Computed values

## Zr2TiAu [P4/mmm]
AM05 results
formation energy: -0.30 eV/atom